freestanding (100)-oriented film of rocksalt MgO (Fm-3m, 8 cation layers thick), both faces substituted, each with 2 × (NH instead of O) per 35 Å², 2×2 cell / PBEsol on r2SCAN+rVV10 geometries (remark: not checked against measurements) / surface energy (mean of both faces, relative to the crystal and free NH3 and H2O at 0 K): 2.50 J/m² / energy relative to the bulk rock salt (Fm-3m) phase and free NH3 and H2O at 0 K: 342.1 meV per cation / energy change from the bare film (per O replaced by NH, taking up NH3 and giving off H2O, negative if favorable): 1.642 eV